Relaxed structures from a DFT study of the aqueous equilibrium [Ce(H2O)8]³⁺ + C7H3NO4²⁻ ⇌ [Ce(C7H3NO4)(H2O)6]⁺ + 2 H2O; ligand, in any protonation state: dipicolinate

They can include metastable forms and fragments. Learned potentials proposed many of the starting structures.

A dissolved species (7 C, 1 Ce, 13 H, 1 N and 9 O atoms, charge +1, doublet), relaxed in B3LYP-D4 in a continuum of water:
31
pbc="F F F"
Ce -0.212 1.283 0.186
N 0.311 -1.213 -0.317
C -0.454 -1.882 -1.185
C -1.601 -1.083 -1.782
O -1.693 0.125 -1.37
O -2.358 -1.624 -2.604
C -0.196 -3.218 -1.504
C 0.888 -3.851 -0.89
C 1.677 -3.139 0.017
C 1.351 -1.806 0.278
C 2.133 -0.925 1.241
O 1.696 0.271 1.36
O 3.115 -1.397 1.837
H -0.833 -3.742 -2.216
H 1.117 -4.894 -1.118
H 2.53 -3.6 0.514
O -2.451 2.517 0.74
O 1.378 1.218 -1.856
O -1.528 -0.107 1.926
O -0.01 3.66 -0.865
O 0.348 2.845 2.215
H 2.001 1.958 -1.931
H 0.868 2.431 2.922
H -0.464 4.381 -0.402
H -1.726 0.365 2.75
H -2.802 3.047 0.007
H -1.129 -0.948 2.204
H -0.42 3.239 2.658
H 1.907 0.419 -2.007
H -0.267 3.751 -1.796
H -3.175 1.92 0.989

A dissolved species (7 C, 1 Ce, 11 H, 1 N and 8 O atoms, charge +1, doublet), relaxed in B3LYP-D4 in a continuum of water:
28
pbc="F F F"
Ce -0.75 1.422 -0.013
N 0.26 -0.935 -0.214
C -0.247 -1.798 -1.098
C -1.395 -1.255 -1.935
O -1.721 -0.041 -1.682
O -1.933 -1.983 -2.783
C 0.264 -3.092 -1.225
C 1.327 -3.469 -0.401
C 1.85 -2.552 0.516
C 1.28 -1.279 0.578
C 1.753 -0.184 1.52
O 1.116 0.926 1.421
O 2.69 -0.405 2.3
H -0.166 -3.78 -1.953
H 1.749 -4.473 -0.475
H 2.681 -2.813 1.171
O -2.509 2.823 1.299
O 1.032 1.614 -1.874
O -1.981 -0.103 1.658
O -0.066 3.911 -0.276
H 1.92 1.863 -1.571
H 0.79 4.108 -0.689
H -2.491 0.344 2.353
H -2.297 3.007 2.229
H -1.494 -0.811 2.109
H 1.162 0.813 -2.407
H -0.094 4.454 0.529
H -2.731 3.686 0.914

A dissolved species (7 C, 1 Ce, 11 H, 1 N and 8 O atoms, charge +1, doublet), relaxed in B3LYP-D4 in a continuum of water:
28
pbc="F F F"
Ce -0.581 1.465 0.13
N 0.259 -0.958 -0.167
C -0.352 -1.764 -1.039
C -1.516 -1.132 -1.785
O -1.759 0.088 -1.473
O -2.143 -1.799 -2.621
C 0.074 -3.081 -1.23
C 1.161 -3.542 -0.483
C 1.791 -2.684 0.423
C 1.303 -1.382 0.551
C 1.897 -0.341 1.486
O 1.326 0.807 1.448
O 2.862 -0.64 2.204
H -0.437 -3.723 -1.948
H 1.518 -4.566 -0.608
H 2.643 -3.011 1.019
O -2.336 2.876 1.426
O 1.014 1.537 -1.897
O -1.789 -0.04 1.841
O 0.187 3.922 -0.174
H 1.913 1.861 -1.723
H -0.406 4.638 0.103
H -2.228 0.425 2.571
H -2.001 3.342 2.209
H -1.288 -0.76 2.255
H 1.132 0.709 -2.39
H 0.55 4.199 -1.031
H -2.796 3.555 0.906

A dissolved species (7 C, 1 Ce, 11 H, 1 N and 8 O atoms, charge +1, doublet), relaxed in B3LYP-D4 in a continuum of water:
28
pbc="F F F"
Ce -0.461 -0.58 1.191
N 0.364 0.408 -1.053
C 1.507 1.101 -1.088
C 2.256 1.166 0.233
O 1.681 0.568 1.211
O 3.338 1.769 0.295
C 1.95 1.716 -2.261
C 1.168 1.592 -3.412
C -0.023 0.863 -3.362
C -0.394 0.282 -2.147
C -1.67 -0.522 -1.955
O -1.868 -0.942 -0.761
O -2.422 -0.719 -2.922
H 2.884 2.279 -2.264
H 1.484 2.064 -4.345
H -0.659 0.748 -4.24
O 0.835 -2.703 0.608
O 0.236 -0.88 3.659
O -1.427 1.712 1.69
O -2.522 -1.744 2.255
H 1.294 -3.19 1.311
H 0.404 -3.378 0.059
H -0.429 -0.91 4.365
H 0.946 -0.309 3.994
H -0.81 2.403 1.98
H -2.194 1.78 2.282
H -2.375 -2.321 3.022
H -3.092 -2.253 1.656

A dissolved species (7 C, 1 Ce, 15 H, 1 N and 10 O atoms, charge +1, doublet), relaxed in B3LYP-D4 in a continuum of water:
34
pbc="F F F"
Ce -1.078 0.095 -0.311
N 1.457 -0.071 0.299
C 2.376 0.255 -0.615
C 1.825 0.703 -1.959
O 0.55 0.731 -2.044
O 2.615 1.007 -2.869
C 3.743 0.188 -0.331
C 4.139 -0.226 0.943
C 3.167 -0.56 1.888
C 1.822 -0.47 1.521
C 0.677 -0.804 2.465
O -0.492 -0.672 1.971
O 0.934 -1.174 3.624
H 4.472 0.458 -1.095
H 5.199 -0.286 1.198
H 3.438 -0.884 2.893
O -2.415 -0.662 -2.453
O -0.158 2.327 0.758
O -2.951 1.117 1.248
O -0.087 -2.222 -1.012
O -2.704 -1.904 0.31
O -2.156 2.182 -1.488
H -3.853 0.835 1.027
H -2.612 -2.132 1.249
H -1.853 2.29 -2.404
H 0.68 -2.192 -1.604
H -3.132 -0.071 -2.733
H 0.371 2.225 1.564
H -0.712 -2.834 -1.431
H -2.81 -1.548 -2.426
H -2.824 0.84 2.169
H -3.125 2.196 -1.54
H -0.858 2.957 0.993
H -3.645 -1.696 0.194

A dissolved species (7 C, 1 Ce, 13 H, 1 N and 9 O atoms, charge +1, doublet), relaxed in B3LYP-D4 in a continuum of water:
31
pbc="F F F"
Ce -0.258 -1.246 -0.163
N 0.23 1.291 0.097
C -0.048 1.899 1.254
C -0.64 1.001 2.329
O -0.794 -0.224 1.99
O -0.931 1.484 3.435
C 0.194 3.263 1.437
C 0.74 3.99 0.376
C 1.024 3.34 -0.828
C 0.75 1.974 -0.928
C 1.01 1.158 -2.185
O 0.69 -0.078 -2.107
O 1.5 1.715 -3.181
H -0.042 3.737 2.39
H 0.941 5.057 0.486
H 1.449 3.875 -1.677
O 0.457 -3.291 1.311
O -2.458 -2.51 0.478
O -2.279 -0.026 -1.21
O 2.23 -1.016 0.483
O -0.238 -3.231 -1.846
H 0.229 -4.032 -1.559
H -2.619 -2.585 1.433
H 2.743 -0.393 -0.057
H 1.188 -3.134 1.93
H -3.041 -0.579 -1.443
H -0.264 -3.645 1.855
H 2.76 -1.829 0.509
H -2.538 -3.415 0.136
H -2.081 0.495 -2.004
H 0.096 -3.047 -2.739

A dissolved species (7 C, 1 Ce, 15 H, 1 N and 10 O atoms, charge +1, doublet), relaxed in B3LYP-D4 in a continuum of water:
34
pbc="F F F"
Ce -1.072 0.058 -0.331
N 1.456 -0.059 0.31
C 2.378 0.328 -0.576
C 1.835 0.774 -1.925
O 0.563 0.735 -2.041
O 2.629 1.141 -2.808
C 3.74 0.323 -0.263
C 4.128 -0.097 1.011
C 3.153 -0.498 1.928
C 1.813 -0.463 1.533
C 0.665 -0.865 2.446
O -0.5 -0.751 1.938
O 0.916 -1.266 3.597
H 4.471 0.645 -1.004
H 5.184 -0.11 1.289
H 3.417 -0.829 2.932
O -2.367 -0.679 -2.507
O -0.208 2.287 0.784
O -2.973 1.013 1.238
O -0.035 -2.233 -1.044
O -2.696 -1.961 0.231
O -2.175 2.15 -1.474
H -3.858 0.685 1.012
H -2.596 -2.226 1.159
H -1.87 2.288 -2.385
H 0.74 -2.175 -1.625
H -3.037 -0.053 -2.824
H -0.92 2.913 0.99
H -0.64 -2.85 -1.483
H -2.815 -1.539 -2.473
H -2.829 0.724 2.153
H -3.144 2.155 -1.529
H 0.285 2.182 1.613
H -3.638 -1.748 0.132

A dissolved species (7 C, 1 Ce, 13 H, 1 N and 9 O atoms, charge +1, doublet), relaxed in B3LYP-D4 in a continuum of water:
31
pbc="F F F"
Ce 0.482 0.741 -0.958
N -0.419 -0.692 1.018
C -0.349 -2.025 0.952
C 0.292 -2.576 -0.312
O 0.401 -3.805 -0.454
O 0.68 -1.695 -1.154
C -0.839 -2.832 1.983
C -1.408 -2.213 3.098
C -1.472 -0.818 3.153
C -0.962 -0.087 2.078
C -0.98 1.432 2.013
O -0.511 1.936 0.934
O -1.434 2.078 2.971
H -0.775 -3.917 1.905
H -1.801 -2.814 3.921
H -1.909 -0.301 4.007
O -0.635 2.849 -1.996
O -1.902 0.048 -1.678
O 2.501 2.288 -1.559
O 0.748 0.447 -3.529
O 2.403 0.349 0.743
H -0.652 3.634 -1.426
H -0.279 3.155 -2.845
H -2.566 0.753 -1.606
H -2.297 -0.722 -1.24
H 2.473 2.732 -2.421
H 3.397 1.923 -1.486
H 1.652 0.554 -3.866
H 0.44 -0.398 -3.891
H 3.312 0.472 0.427
H 2.408 -0.498 1.217

A dissolved species (7 C, 1 Ce, 13 H, 1 N and 9 O atoms, charge +1, doublet), relaxed in B3LYP-D4 in a continuum of water:
31
pbc="F F F"
Ce -0.177 -0.385 1.23
N 0.139 0.524 -1.181
C 1.369 0.809 -1.62
C 2.485 0.55 -0.62
O 2.104 0.072 0.505
O 3.658 0.804 -0.935
C 1.587 1.306 -2.907
C 0.482 1.5 -3.74
C -0.797 1.196 -3.269
C -0.927 0.705 -1.967
C -2.262 0.341 -1.336
O -2.195 -0.08 -0.13
O -3.304 0.468 -1.999
H 2.6 1.533 -3.241
H 0.618 1.887 -4.752
H -1.681 1.333 -3.892
O 0.113 0.495 3.67
O 1.174 -2.285 2.441
O -0.398 2.201 1.291
O -0.082 -2.437 -0.34
O -1.959 -1.796 2.502
H -0.752 -2.45 -1.042
H -2.722 -2.079 1.973
H -0.854 2.564 2.066
H 0.343 -0.173 4.336
H 1.163 -2.245 3.41
H 2.115 -2.292 2.201
H -0.818 2.627 0.526
H -0.147 -3.302 0.095
H 0.756 1.211 3.794
H -1.632 -2.603 2.93

A dissolved species (7 C, 1 Ce, 11 H, 1 N and 8 O atoms, charge +1, doublet), relaxed in B3LYP-D4 in a continuum of water:
28
pbc="F F F"
Ce -1.146 -0.774 -0.138
N 0.983 0.683 0.07
C 1.591 0.802 1.254
C 0.964 -0.002 2.382
O -0.059 -0.696 2.047
O 1.457 0.054 3.52
C 2.719 1.611 1.414
C 3.208 2.297 0.3
C 2.565 2.158 -0.933
C 1.44 1.332 -1.005
C 0.645 1.1 -2.279
O -0.374 0.333 -2.148
O 1.006 1.642 -3.335
H 3.197 1.695 2.39
H 4.088 2.938 0.391
H 2.92 2.677 -1.823
O -2.275 -2.862 0.909
O -2.551 0.946 1.107
O -3.261 -0.825 -1.63
O 0.449 -2.615 -0.883
H -3.492 1.059 0.9
H 0.232 -3.543 -0.699
H -3.858 -1.589 -1.584
H -2.781 -2.729 1.727
H -2.845 -3.403 0.339
H 0.788 -2.597 -1.792
H -3.124 -0.661 -2.577
H -2.487 0.97 2.075

A dissolved species (7 C, 1 Ce, 9 H, 1 N and 7 O atoms, charge +1, doublet), relaxed in B3LYP-D4 in a continuum of water:
25
pbc="F F F"
Ce 1.267 -0.75 -0.868
N -0.693 0.421 0.317
C -1.372 1.38 -0.32
C -0.869 1.692 -1.719
O 0.135 0.987 -2.099
O -1.426 2.571 -2.392
C -2.455 2.026 0.282
C -2.819 1.645 1.577
C -2.099 0.641 2.23
C -1.029 0.048 1.556
C -0.16 -1.051 2.144
O 0.775 -1.468 1.369
O -0.385 -1.471 3.287
H -2.994 2.806 -0.256
H -3.661 2.129 2.075
H -2.355 0.32 3.239
O 3.123 -2.508 -0.488
O -0.091 -2.433 -2.187
O 3.02 1.033 -0.442
H 3.951 0.79 -0.314
H 0.266 -3.319 -2.358
H 3.925 -2.501 -1.035
H 3.429 -2.663 0.421
H -0.51 -2.151 -3.017
H 3.027 1.825 -1.004

A dissolved species (7 C, 1 Ce, 13 H, 1 N and 9 O atoms, charge +1, doublet), relaxed in B3LYP-D4 in a continuum of water:
31
pbc="F F F"
Ce 0.636 -0.924 0.61
N -0.536 0.942 -0.767
C -0.482 2.21 -0.348
C 0.295 2.43 0.94
O 0.787 1.372 1.464
O 0.403 3.579 1.399
C -1.104 3.239 -1.059
C -1.794 2.915 -2.23
C -1.842 1.585 -2.655
C -1.193 0.617 -1.884
C -1.175 -0.862 -2.235
O -0.549 -1.61 -1.405
O -1.748 -1.253 -3.265
H -1.047 4.266 -0.696
H -2.291 3.696 -2.809
H -2.371 1.296 -3.563
O 1.296 -1.19 3.106
O 2.4 0.071 -1.01
O -1.745 -0.604 1.59
O 2.58 -2.631 0.274
O -0.26 -3.272 1.339
H 1.005 -0.477 3.698
H 3.49 -2.297 0.314
H -1.978 0.299 1.858
H 2.426 1.039 -1.068
H -0.472 -3.871 0.605
H 1.025 -2.013 3.544
H 3.323 -0.204 -0.892
H -1.959 -1.163 2.353
H 2.563 -3.401 0.865
H 0.317 -3.785 1.927

A dissolved species (7 C, 1 Ce, 15 H, 1 N and 10 O atoms, charge +1, doublet), relaxed in B3LYP-D4 in a continuum of water:
34
pbc="F F F"
Ce -0.857 0.467 -0.616
N 1.129 -0.599 0.701
C 1.108 -1.904 0.989
C -0.118 -2.658 0.499
O -0.983 -1.948 -0.115
O -0.207 -3.879 0.717
C 2.149 -2.512 1.697
C 3.226 -1.724 2.105
C 3.234 -0.361 1.798
C 2.154 0.168 1.086
C 2.051 1.634 0.697
O 0.994 1.957 0.057
O 2.969 2.412 1.013
H 2.106 -3.579 1.918
H 4.055 -2.168 2.66
H 4.057 0.286 2.101
O -0.843 2.129 -2.662
O 1.06 -0.316 -2.223
O -1.309 0.435 1.989
O -1.931 2.738 0.238
O -1.87 -0.717 -2.742
O -3.453 0.222 -0.37
H -0.402 2.969 -2.457
H -1.724 2.383 -2.982
H 1.955 -0.032 -1.978
H 0.94 -0.012 -3.136
H -1.246 -0.441 2.402
H -2.183 0.771 2.242
H -1.217 3.37 0.421
H -2.494 3.181 -0.417
H -1.991 -1.663 -2.566
H -2.748 -0.397 -3.004
H -3.816 0.455 0.499
H -3.794 -0.666 -0.558

A dissolved species (7 C, 1 Ce, 13 H, 1 N and 9 O atoms, charge +1, doublet), relaxed in B3LYP-D4 in a continuum of water:
31
pbc="F F F"
Ce -0.644 -0.333 1.009
N 0.832 0.268 -1.044
C 1.318 -0.713 -1.811
C 0.974 -2.121 -1.351
O 0.25 -2.187 -0.297
O 1.397 -3.094 -1.995
C 2.078 -0.439 -2.951
C 2.322 0.896 -3.281
C 1.807 1.91 -2.471
C 1.059 1.549 -1.347
C 0.443 2.558 -0.391
O -0.214 2.053 0.583
O 0.603 3.773 -0.6
H 2.463 -1.257 -3.56
H 2.911 1.144 -4.167
H 1.976 2.963 -2.699
O -0.28 -2.013 2.985
O -2.079 0.928 2.765
O 1.59 0.192 2.19
O -2.778 -1.834 1.078
O -2.195 0.234 -0.999
H -0.975 -2.686 3.07
H -0.201 -1.619 3.869
H -2.856 0.492 3.15
H -2.369 1.828 2.547
H 1.782 -0.189 3.061
H 1.806 1.136 2.263
H -2.66 -2.713 0.683
H -3.152 -2 1.958
H -3.149 0.175 -0.834
H -2.056 1.099 -1.415

A dissolved species (7 C, 1 Ce, 11 H, 1 N and 8 O atoms, charge +1, doublet), relaxed in B3LYP-D4 in a continuum of water:
28
pbc="F F F"
Ce -0.186 -0.374 1.319
N 0.111 0.495 -1.104
C 1.284 1.015 -1.478
C 2.342 1.059 -0.388
O 1.973 0.583 0.744
O 3.461 1.532 -0.638
C 1.495 1.472 -2.781
C 0.444 1.375 -3.697
C -0.777 0.829 -3.291
C -0.903 0.395 -1.969
C -2.171 -0.223 -1.402
O -2.097 -0.578 -0.173
O -3.169 -0.346 -2.127
H 2.461 1.891 -3.064
H 0.576 1.722 -4.724
H -1.617 0.738 -3.979
O 0.373 -2.611 0.24
O 1.357 -1.352 3.15
O -2.007 -1.312 2.91
O -0.743 1.85 2.432
H -0.014 2.44 2.685
H -1.738 -1.801 3.704
H 0.844 -3.278 0.764
H 0.975 -1.614 4.003
H -0.346 -3.087 -0.206
H 2.158 -0.848 3.368
H -1.358 1.855 3.183
H -2.728 -1.83 2.518

A dissolved species (7 C, 1 Ce, 17 H, 1 N and 11 O atoms, charge +1, doublet), relaxed in B3LYP-D4 in a continuum of water:
37
pbc="F F F"
Ce -0.69 0.168 0.974
N 1.331 -0.001 -0.914
C 1.201 0.265 -2.221
C -0.054 1.011 -2.644
O -0.822 0.446 -3.456
O -0.251 2.138 -2.1
C 2.171 -0.105 -3.159
C 3.326 -0.741 -2.708
C 3.472 -0.992 -1.342
C 2.446 -0.61 -0.477
C 2.552 -0.825 1.024
O 1.559 -0.417 1.718
O 3.574 -1.357 1.489
H 2.019 0.117 -4.216
H 4.109 -1.032 -3.411
H 4.365 -1.475 -0.944
O -0.566 -0.506 3.506
O -3.066 -0.658 1.682
O -0.528 -2.462 1.028
O -2.322 1.796 -0.334
O -1.781 -1.051 -1.078
O 0.519 2.422 0.496
O -1.628 1.996 2.575
H -1.174 -1.212 3.775
H 0.325 -0.887 3.584
H -3.614 -0.932 0.93
H -3.596 0.003 2.156
H -1.301 -2.903 1.415
H 0.226 -2.756 1.563
H -3.087 1.336 -0.711
H -1.761 2.047 -1.104
H -1.419 -1.951 -1.122
H -1.643 -0.675 -1.969
H 0.046 3.178 0.877
H 0.387 2.487 -0.483
H -2.369 2.482 2.179
H -1.958 1.655 3.421

A dissolved species (7 C, 1 Ce, 15 H, 1 N and 10 O atoms, charge +1, doublet), relaxed in B3LYP-D4 in a continuum of water:
34
pbc="F F F"
Ce 0.742 -0.781 -0.451
N -0.987 0.875 0.582
C -1.651 0.534 1.69
C -1.317 -0.839 2.253
O -0.441 -1.498 1.598
O -1.893 -1.229 3.284
C -2.581 1.396 2.278
C -2.809 2.637 1.681
C -2.108 2.98 0.523
C -1.195 2.06 0
C -0.372 2.323 -1.252
O 0.426 1.384 -1.588
O -0.514 3.4 -1.857
H -3.107 1.093 3.184
H -3.529 3.333 2.116
H -2.259 3.94 0.029
O 3.183 -0.234 -1.284
O 0.195 -3.346 -0.768
O -1.658 -1.081 -1.499
O 0.999 -1.408 -2.994
O 2.544 -2.086 0.95
O 1.81 0.804 1.365
H 3.086 -2.7 0.43
H 3.205 0.396 -2.021
H 2.775 0.744 1.439
H 1.891 -1.706 -3.235
H -1.662 -1.697 -2.248
H 0.008 -3.787 0.075
H 2.149 -2.629 1.65
H 0.909 -3.865 -1.17
H 0.834 -0.638 -3.561
H 3.773 0.144 -0.613
H -2.069 -0.27 -1.837
H 1.623 1.749 1.254

A dissolved species with 12 outer waters (7 C, 1 Ce, 39 H, 1 N and 22 O atoms, charge +1, doublet), relaxed in B3LYP-D4 in a continuum of water:
70
pbc="F F F"
Ce -0.023 -0.239 0.151
N 2.589 -0.581 0.605
C 3.481 -0.079 -0.254
C 2.888 0.567 -1.487
O 1.62 0.509 -1.586
O 3.646 1.111 -2.317
C 4.857 -0.142 -0.013
C 5.298 -0.744 1.166
C 4.358 -1.246 2.068
C 3.002 -1.141 1.745
C 1.904 -1.616 2.67
O 0.717 -1.546 2.207
O 2.202 -2.021 3.812
H 5.556 0.276 -0.737
H 6.366 -0.813 1.385
H 4.66 -1.71 3.007
O -1.87 -0.635 -1.629
O 0.793 1.442 1.884
O -2.162 0.909 1.151
O 0.669 -2.36 -1.161
O -1.894 -2.115 0.849
O -0.625 2.106 -1.016
H -2.906 0.945 0.521
H -1.92 -2.263 1.823
H -0.463 2.124 -1.997
H 0.722 -2.111 -2.113
H -2.561 0.045 -1.522
H 0.831 2.369 1.556
H 0.03 -3.109 -1.101
H -1.755 -0.728 -2.6
H -2.521 0.569 2.003
H -1.558 2.34 -0.904
H 0.332 1.449 2.763
H -2.757 -1.742 0.614
O -1.769 -0.619 -4.401
H -2.325 -1.262 -4.865
H -2.292 0.222 -4.361
O -2.842 0.011 3.635
H -2.493 -0.905 3.726
H -3.716 0.019 4.051
O 0.935 3.801 0.466
H 0.42 4.572 0.747
H 0.349 3.31 -0.159
O 0.905 -1.195 -3.682
H 1.138 -0.433 -3.111
H 0.001 -0.998 -4.006
O -0.198 2.231 -3.691
H 0.732 2.571 -3.776
H -0.155 1.329 -4.046
O 0.364 -1.019 5.625
H -0.457 -1.458 5.341
H 1.044 -1.423 5.034
O -3.017 1.786 -3.93
H -2.16 2.239 -3.819
H -3.347 1.65 -3.019
O -0.447 1.329 4.303
H -1.355 1.011 4.111
H -0.051 0.575 4.799
O -1.204 -4.303 -0.635
H -1.596 -3.596 -0.069
H -1.857 -4.461 -1.334
O 2.387 3.028 -3.805
H 2.861 2.304 -3.319
H 2.762 3.024 -4.698
O -1.444 -2.342 3.548
H -0.543 -2.123 3.182
H -1.399 -3.247 3.89
O -3.908 1.329 -1.17
H -4.02 2.267 -0.947
H -4.805 0.96 -1.159

A dissolved species with 12 outer waters (7 C, 1 Ce, 39 H, 1 N and 22 O atoms, charge +1, doublet), relaxed in B3LYP-D4 in a continuum of water:
70
pbc="F F F"
Ce -0.11 0.353 0.172
N 2.454 -0.05 0.8
C 3.414 0.496 0.05
C 2.925 1.332 -1.114
O 1.659 1.348 -1.272
O 3.747 1.94 -1.826
C 4.77 0.296 0.326
C 5.114 -0.506 1.415
C 4.103 -1.077 2.19
C 2.773 -0.816 1.845
C 1.598 -1.374 2.619
O 0.445 -1.038 2.194
O 1.811 -2.11 3.605
H 5.529 0.76 -0.304
H 6.163 -0.686 1.658
H 4.33 -1.711 3.047
O -1.5 0.267 -2.031
O 0.884 2.162 1.798
O -1.999 1.222 1.83
O 0.832 -1.629 -1.074
O -1.976 -1.537 0.334
O -1.064 2.764 -0.678
H -2.854 0.932 1.435
H -1.894 -2.234 1.029
H -0.585 3.065 -1.478
H 0.636 -1.739 -2.036
H -2.313 0.813 -1.992
H 0.26 2.915 1.914
H 0.702 -2.511 -0.645
H -1.801 -0.637 -2.255
H -1.91 0.689 2.661
H -0.991 3.461 0
H 1.727 2.553 1.524
H -2.834 -1.082 0.469
O -2.199 -2.452 -2.254
H -3.131 -2.618 -2.459
H -2.163 -2.29 -1.28
O -1.531 -0.431 3.946
H -2.204 -1.128 3.983
H -0.804 -0.81 3.393
O 2.914 3.988 -3.498
H 3.228 3.237 -2.936
H 3.34 3.852 -4.357
O 0.4 2.77 -3.129
H 0.901 2.209 -2.479
H 1.102 3.382 -3.437
O -1.575 -3.642 2.009
H -2.252 -4.335 2.032
H -1.184 -3.606 2.924
O 0.53 -3.991 0.246
H -0.241 -3.929 0.859
H 0.336 -4.746 -0.329
O -0.354 -3.531 4.416
H 0.433 -2.975 4.174
H -0.849 -2.997 5.055
O -1.276 3.833 1.894
H -1.575 4.424 2.6
H -1.745 2.972 2.019
O -4.157 0.203 0.473
H -5.058 0.201 0.827
H -4.14 0.866 -0.258
O -3.567 2.034 -1.449
H -4.046 2.636 -2.038
H -2.765 2.517 -1.135
O 0.241 0.62 -4.91
H -0.519 0.76 -5.494
H 0.251 1.408 -4.313
O 0.191 -1.916 -3.727
H -0.724 -2.132 -3.462
H 0.149 -1.012 -4.121
